Simulation summary

Q: What does PBE give for Pb2ZrTiO6 [R3m]?
A: The E − E(I4mm) is 1.53 meV atom⁻¹.

Q: What does PBE give for orthorhombic calcium lead titanium oxide (CaPbTi2O6) [Amm2]?
A: The E − E(I4mm) is -19.85 meV atom⁻¹.